Computed values

formula  space group  functional  result
orthorhombic scandium cobalt silicide Sc<sub>6</sub>Co<sub>2</sub>Si  Immm  r2SCAN meta-GGA  ΔH<sub>f</sub> -0.33 eV/atom
Cmcm TaB(010)/I4/mcm Co<sub>2</sub>B(101) interface  -  r2SCAN+rVV10  work of separation (WoS) 6.12 J/m2; shortest nearest-neighbor distance across the interface 2.23 Å; ΔΦ (TaB relative to Co<sub>2</sub>B) -0.263 eV